DFT results

| compound | case | functional | remark | result |
|---|---|---|---|---|
| O-deficient site (V_O) with added F close to the a-HfO2/a-SiO2 interface | a-SiO2 side of interface 1, d = 5.5 Å | TASK | one site in one model; a metastable level in HSE06; the same calculation in HSE06 missed its lab check | thermodynamic transition level ε(+1/0) relative to the valence band maximum of amorphous HfO2 4.20 eV; thermodynamic transition level ε(0/-1) relative to the valence band maximum of amorphous HfO2 3.16 eV |
| interstitial O atom in the vicinity of the a-HfO2/a-Al2O3 interface | host: amorphous Al2O3, depth from interface 1: 1.9 Å, coordination at charge +2: 1 Al + 2 Hf, at charge -2: 2 Al + 1 Hf | r2SCAN | one site in one model; a metastable level in HSE06; the defect moves or rebonds away from this site; not converged with the cell's size; its depth differs with its charge; the same calculation in HSE06 missed its lab check | thermodynamic transition level ε(-1/-2) relative to the valence band maximum of amorphous HfO2 1.21 eV |